Mg2Au3Al (space group Cmmm, no. 65), (130) surface plane, top layer Au, then Mg2Al by r2SCAN -> electron work function 4.13 eV
Bi2Cu2O2TeS (space group P4mm, no. 99), (101) surface plane, top layer S, then Cu by r2SCAN -> electron work function 4.33 eV
CoGe2 (space group Cmce), (201) surface, ending in Ge over Co2Ge2 by r2SCAN -> electron work function 4.77 eV
NbO2 (space group C2/m, no. 12), (001) surface plane, top layer NbO3, then Nb by r2SCAN -> electron work function 2.50 eV
Ba11In6O3 (space group I4/mcm, no. 140), (001) surface plane, top layer Ba4O3, then 2 Ba by r2SCAN -> electron work function 2.03 eV
Y6PdZn5 (space group Immm, no. 71), (011) surface plane, top layer Y, then Zn and Y by r2SCAN -> electron work function 3.11 eV
Zr5MnSb3 (space group P-62m, no. 189), (0001) surface plane, top layer 2 Zr, then Mn by r2SCAN -> electron work function 3.25 eV
VIrGe (space group F-43m, no. 216), (311) surface plane, top layer Ir, then Ge by r2SCAN -> electron work function 4.35 eV
Y3Zr3CuTe2 (space group P-62m), (11-20) surface, ending in Zr over 2 Y by r2SCAN -> electron work function 3.25 eV
Ti2FeRhSb2 (space group R3m, no. 160), (01-12) surface plane, top layer 2 Ti, then FeRh by r2SCAN -> electron work function 3.46 eV
YCo4B4 (space group P42/nmc, no. 137), (001) surface plane, top layer 2 Co, then 2 B by r2SCAN -> electron work function 4.80 eV
Zr3Ge (space group P42/n, no. 86), (100) surface plane, top layer Zr, then Ge and Zr by r2SCAN -> electron work function 3.64 eV
L12 Ni3Sn (space group Pm-3m, no. 221), (110) surface plane, top layer half a plane of Ni, then NiSn by r2SCAN -> electron work function 4.20 eV
BiNi2SnO6 (space group R3), (0001) surface, ending in Ni over 3 O and Sn by r2SCAN -> electron work function 5.70 eV
Fe6Al2B (space group P-62m, no. 189), (10-10) surface plane, top layer Fe, then Al by r2SCAN -> electron work function 4.58 eV
HfNb5C4 (space group C2/m, no. 12), (001) surface plane, top layer Nb, then C and Nb by r2SCAN -> electron work function 3.95 eV